* Al3Zr in I4/mmm, free-standing 1.22 nm thick (101) film, D023 structure, 25 atomic layers, both faces Al-terminated and cut 0.49 Å above the next Al layer, 300 K, current along [1-1-1]: PBEsol on rescaled r²SCAN geometries (remark: not checked against measurements) ballistic electrical conductance per unit transverse length 4.49 G₀/nm, Sharvin conductance per unit area 0.287 ×10¹⁵ S/m², area-normalized ballistic conductance relative to bulk 0.910, CRTA conductivity divided by the bulk value at identical τ 0.351
* Os₂Al₃ in I4/mmm, suspended (110)-oriented film, 1.1 nm in thickness,, 5 atomic layers thick, [11̄1̄] transport direction, T = 300 K: PBEsol on rescaled r²SCAN geometries (remark: not checked against measurements) ballistic electrical conductance per unit transverse length 7.08 G₀/nm, Sharvin conductance per unit area 0.500 ×10¹⁵ S/m², area-normalized ballistic conductance relative to bulk 1.61, CRTA conductivity divided by the bulk value at identical τ 1.21
* tantalum monophosphide in I4₁md, suspended (001)-oriented film, 0.57 nm in thickness,, 4 atomic planes, different top and bottom terminations (top: Ta), ordered array of 9 N adatoms per nm² on the upper surface, at 300 K, current flow in the poorer-conducting in-plane ⟨100⟩ direction: r2SCAN (remark: not checked against measurements) ballistic conductance per unit width at E − EF = -0.2 eV 5.09 G₀/nm, ballistic conductance per unit width at E − EF = -0.1 eV 5.46 G₀/nm, ballistic conductance per unit width at E − EF = +0.1 eV 4.35 G₀/nm, ballistic conductance per unit width at E − EF = +0.2 eV 3.76 G₀/nm
* OsAl in Pm3̄m, suspended (111)-oriented film, 0.43 nm in thickness,, 5 atomic layers, Al-terminated on both sides, T = 300 K, transport along [12̄1]: r2SCAN (remark: not checked against measurements; magnetic here, unlike the bulk, perhaps spuriously; functionals differ widely on its moments) ballistic conductance per unit width at E − EF = -0.2 eV 3.46 G₀/nm, ballistic conductance per unit width at E − EF = -0.1 eV 4.06 G₀/nm, ballistic conductance per unit width at E − EF = +0.1 eV 5.69 G₀/nm, ballistic conductance per unit width at E − EF = +0.2 eV 5.15 G₀/nm
* Os in P63/mmc, free-standing 0.65 nm thick (0001) film, 3 atomic layers, with 7.7 H atoms/nm² adsorbed in an ordered layer on the top face, 300 K, current along [11-20]: PBEsol on rescaled r²SCAN geometries (remark: not checked against measurements) ballistic conductance per unit width at E − EF = -0.2 eV 8.94 G₀/nm, ballistic conductance per unit width at E − EF = -0.1 eV 9.77 G₀/nm, ballistic conductance per unit width at E − EF = +0.1 eV 10.6 G₀/nm, ballistic conductance per unit width at E − EF = +0.2 eV 11.1 G₀/nm
* platinum in Fm3̄m, suspended (111)-oriented film, 0.68 nm in thickness,, slab of 3 atomic layers, ordered O adlayer (7.5 atoms/nm²) on the top surface, 300 K, transport along [12̄1]: PBEsol (remark: not checked against measurements) ballistic conductance per unit width at E − EF = -0.2 eV 10.4 G₀/nm, ballistic conductance per unit width at E − EF = -0.1 eV 8.71 G₀/nm, ballistic conductance per unit width at E − EF = +0.1 eV 9.90 G₀/nm, ballistic conductance per unit width at E − EF = +0.2 eV 9.64 G₀/nm
* Pd₂Al₃ in P3̄m1, suspended (112̄0)-oriented film, 0.63 nm in thickness,, 3 atomic layers thick, [0001] transport direction, T = 300 K: PBEsol on rescaled r²SCAN geometries (remark: not checked against measurements) ballistic conductance per unit width at E − EF = -0.2 eV 6.25 G₀/nm, ballistic conductance per unit width at E − EF = -0.1 eV 6.41 G₀/nm, ballistic conductance per unit width at E − EF = +0.1 eV 5.75 G₀/nm, ballistic conductance per unit width at E − EF = +0.2 eV 4.93 G₀/nm
* rhenium in P6₃/mmc, suspended (0001)-oriented film, 0.89 nm in thickness,, 4 atomic layers thick, [11̄00] transport direction, T = 300 K: RPBE on rescaled r²SCAN geometries (remark: not checked against measurements) ballistic electrical conductance per unit transverse length 12.8 G₀/nm, Sharvin conductance per unit area 1.10 ×10¹⁵ S/m², area-normalized ballistic conductance relative to bulk 1.00, CRTA conductivity divided by the bulk value at identical τ 1.23
* Cu₃Al in Pmmn, suspended (001)-oriented film, 0.89 nm in thickness,, a shorter than b, 8 atomic layers, Al/Cu-terminated on both faces, cut 0.77 Å above the next Cu layer, 300 K, current along [100]: PBEsol on rescaled r²SCAN geometries (remark: not checked against measurements) ballistic conductance per unit width at E − EF = -0.2 eV 10.5 G₀/nm, ballistic conductance per unit width at E − EF = -0.1 eV 9.76 G₀/nm, ballistic conductance per unit width at E − EF = +0.1 eV 9.35 G₀/nm, ballistic conductance per unit width at E − EF = +0.2 eV 9.51 G₀/nm
* titanium disilicide in Cmcm, suspended (010)-oriented film, 2.93 nm in thickness,, atomic layers: 21, termination: Si on Ti (both faces), unrelaxed first interlayer spacing: 1.99 Å, temperature: 300 K, current direction: [100]: r2SCAN (remark: not checked against measurements) ballistic conductance per unit width at E − EF = -0.2 eV 16.4 G₀/nm, ballistic conductance per unit width at E − EF = -0.1 eV 15.7 G₀/nm, ballistic conductance per unit width at E − EF = +0.1 eV 14.7 G₀/nm, ballistic conductance per unit width at E − EF = +0.2 eV 13.8 G₀/nm
* PdSi in Pnma, free-standing 0.69 nm thick (010) film, 4 atomic layers, 300 K, current along [001]: RPBE on rescaled r²SCAN geometries (remark: not checked against measurements) ballistic conductance per unit width at E − EF = -0.2 eV 3.08 G₀/nm, ballistic conductance per unit width at E − EF = -0.1 eV 3.36 G₀/nm, ballistic conductance per unit width at E − EF = +0.1 eV 3.32 G₀/nm, ballistic conductance per unit width at E − EF = +0.2 eV 3.63 G₀/nm
* ScAl in Pm3̄m, suspended (100)-oriented film, 2.87 nm in thickness,, 17 atomic layers, Al-terminated on both sides, T = 300 K, transport along [010]: RPBE on rescaled r²SCAN geometries (remark: not checked against measurements) ballistic conductance per unit width at E − EF = -0.2 eV 15.3 G₀/nm, ballistic conductance per unit width at E − EF = -0.1 eV 14.8 G₀/nm, ballistic conductance per unit width at E − EF = +0.1 eV 13.6 G₀/nm, ballistic conductance per unit width at E − EF = +0.2 eV 14.4 G₀/nm
* zirconium disilicide in Cmcm, suspended (110)-oriented film, 1.19 nm in thickness,, 20 atomic planes, both surfaces truncated at the Si plane 0.37 Å above the next Si plane, current in the [001] direction at 300 K: r2SCAN (remark: not checked against measurements) ballistic electrical conductance per unit transverse length 3.94 G₀/nm, Sharvin conductance per unit area 0.256 ×10¹⁵ S/m², area-normalized ballistic conductance relative to bulk 0.683, CRTA conductivity divided by the bulk value at identical τ 0.378
* Al₂Sc in Fd3̄m, suspended (111)-oriented film, 1.09 nm in thickness,, atomic layers: 9, termination: Al on Sc (both faces), unrelaxed first interlayer spacing: 1.64 Å, temperature: 300 K, current direction: [12̄1]: RPBE on rescaled r²SCAN geometries (remark: not checked against measurements) ballistic conductance per unit width at E − EF = -0.2 eV 8.19 G₀/nm, ballistic conductance per unit width at E − EF = -0.1 eV 7.46 G₀/nm, ballistic conductance per unit width at E − EF = +0.1 eV 6.31 G₀/nm, ballistic conductance per unit width at E − EF = +0.2 eV 4.85 G₀/nm
* tantalum disilicide in P6₂22, suspended (101̄1)-oriented film, 0.78 nm in thickness,, 20 atomic planes, both surfaces truncated at the Si plane 0.67 Å above the next Si plane, current in the [112̄3̄] direction at 300 K: r2SCAN (remark: not checked against measurements) ballistic conductance per unit width at E − EF = -0.2 eV 1.60 G₀/nm, ballistic conductance per unit width at E − EF = -0.1 eV 1.57 G₀/nm, ballistic conductance per unit width at E − EF = +0.1 eV 2.36 G₀/nm, ballistic conductance per unit width at E − EF = +0.2 eV 3.46 G₀/nm
* columbium in Im3̄m, suspended (110)-oriented film, 1.17 nm in thickness,, slab of 5 atomic layers, ordered F adlayer (6.4 atoms/nm²) on the top surface, 300 K, transport along [11̄1̄]: r2SCAN (remark: not checked against measurements) ballistic conductance per unit width at E − EF = -0.2 eV 18.2 G₀/nm, ballistic conductance per unit width at E − EF = -0.1 eV 17.4 G₀/nm, ballistic conductance per unit width at E − EF = +0.1 eV 15.8 G₀/nm, ballistic conductance per unit width at E − EF = +0.2 eV 14.9 G₀/nm
* Al3Hf in I4/mmm, free-standing 1.88 nm thick (112) film, D022 structure, 8 atomic layers, 300 K, current along [11-1]: r2SCAN (remark: not checked against measurements) ballistic electrical conductance per unit transverse length 8.12 G₀/nm, Sharvin conductance per unit area 0.335 ×10¹⁵ S/m², area-normalized ballistic conductance relative to bulk 0.690, CRTA conductivity divided by the bulk value at identical τ 0.443
* CoSi in P213, free-standing 0.62 nm thick (110) film, 12 atomic layers, both faces Si-terminated and cut 0.58 Å above the next Co/Si layer, with 3.7 H atoms/nm² adsorbed in an ordered layer on the top face, 300 K, current along [1-10]: r2SCAN (remark: not checked against measurements; magnetic here, unlike the bulk, perhaps spuriously; functionals differ widely on its moments) ballistic electrical conductance per unit transverse length 1.16 G₀/nm, Sharvin conductance per unit area 0.146 ×10¹⁵ S/m², area-normalized ballistic conductance relative to bulk 2.21, CRTA conductivity divided by the bulk value at identical τ 3.54, majority-spin ballistic conductance fraction G_maj/(G_maj + G_min) 100 %, ballistic conductance normalised by that of the bare film for the same transport direction 0.901
* Cu₂Al₃ in P3̄m1, suspended (101̄0)-oriented film, 0.43 nm in thickness,, 4 atomic layers, Al-terminated on both sides, T = 300 K, transport along [0001]: RPBE on rescaled r²SCAN geometries (remark: not checked against measurements) ballistic conductance per unit width at E − EF = -0.2 eV 3.94 G₀/nm, ballistic conductance per unit width at E − EF = -0.1 eV 4.43 G₀/nm, ballistic conductance per unit width at E − EF = +0.1 eV 4.28 G₀/nm, ballistic conductance per unit width at E − EF = +0.2 eV 4.11 G₀/nm
* TaN in Fm-3m, free-standing 1.09 nm thick (110) film, 7 atomic layers, 300 K, current along [1-10]: PBEsol on rescaled r²SCAN geometries (remark: not checked against measurements) ballistic conductance per unit width at E − EF = -0.2 eV 9.60 G₀/nm, ballistic conductance per unit width at E − EF = -0.1 eV 10.4 G₀/nm, ballistic conductance per unit width at E − EF = +0.1 eV 9.16 G₀/nm, ballistic conductance per unit width at E − EF = +0.2 eV 9.14 G₀/nm
* titanium(III) nitride in Fm3̄m, suspended (100)-oriented film, 5.08 nm in thickness,, 24 atomic layers thick, [011] transport direction, T = 300 K: PBEsol on rescaled r²SCAN geometries (remark: not checked against measurements) ballistic conductance per unit width at E − EF = -0.2 eV 74.1 G₀/nm, ballistic conductance per unit width at E − EF = -0.1 eV 77.3 G₀/nm, ballistic conductance per unit width at E − EF = +0.1 eV 82.4 G₀/nm, ballistic conductance per unit width at E − EF = +0.2 eV 85.9 G₀/nm
* moly disilicide in I4/mmm, suspended (101)-oriented film, 1.19 nm in thickness,, conduction along [010] at 300 K, slab of 12 atomic layers cleaved to leave Si 0.99 Å above the underlying Mo plane on each face, ordered array of 7.4 H adatoms per nm² on the upper face: PBEsol on rescaled r²SCAN geometries (remark: not checked against measurements) ballistic electrical conductance per unit transverse length 5.24 G₀/nm, Sharvin conductance per unit area 0.343 ×10¹⁵ S/m², area-normalized ballistic conductance relative to bulk 2.92, CRTA conductivity divided by the bulk value at identical τ 1.86, ballistic conductance normalised by that of the bare film for the same transport direction 0.692
* tantalum(IV) carbide in Fm3̄m, suspended (111)-oriented film, 1.16 nm in thickness,, 9 atomic layers, Ta-terminated on both sides, T = 300 K, transport along [12̄1]: PBEsol + non-self-consistent spin-orbit coupling on rescaled r²SCAN geometries (remark: not checked against measurements) ballistic conductance per unit width at E − EF = -0.2 eV 7.92 G₀/nm, ballistic conductance per unit width at E − EF = -0.1 eV 6.33 G₀/nm, ballistic conductance per unit width at E − EF = +0.1 eV 7.58 G₀/nm, ballistic conductance per unit width at E − EF = +0.2 eV 8.21 G₀/nm
* VSi2 in P6222, free-standing 1.9 nm thick (0001) film, 9 atomic layers, 300 K, current along [10-10]: RPBE on rescaled r²SCAN geometries (remark: not checked against measurements) ballistic electrical conductance per unit transverse length 7.71 G₀/nm, Sharvin conductance per unit area 0.311 ×10¹⁵ S/m², area-normalized ballistic conductance relative to bulk 0.759, CRTA conductivity divided by the bulk value at identical τ 0.695, majority-spin ballistic conductance fraction G_maj/(G_maj + G_min) 49 %